crystal; symmetry; system; functional; remark; isotropic hyperfine parameter A_iso of ¹⁴N [MHz]; nitrogen-14 anisotropic hyperfine parameter (A∥ − a)/2 [MHz]
β-Si3N4; P6_3/m, #176; defect pair of a silicon antisite on the nitrogen site and a nitrogen vacancy, charge -1, spin 1/2, on the N site with 3 Si at a mean 1.74 Å and the N site with 3 Si at a mean 1.74 Å, about C1 symmetry, nucleus: N with 3 Si at 1.71 to 1.77 Å, 4.65 Å from the atom with the most spin; r²SCAN on HSE06 geometries; "this charge is never the stable one; in a test radical the isotropic part was over 25% off the all-electron value"; 11.4; 2.19